First-principles data

PBEsol run on silicon (001) surface after addition of 1 B, 1 Cl and 3 H and removal of 1 Si (geometry 991321) finished: energy relative to the starting structure = -3.40 eV